Calculated properties

r2SCAN+rVV10 run on orthorhombic K2HBr (Pnma) finished: energy offset between the first and second valence bands = 0.00 eV
r2SCAN+U+rVV10 run on monoclinic potassium manganese vanadium bromide (KMnVBr6) (C2/c) finished: volume magnetization μ_0M = 0.29 T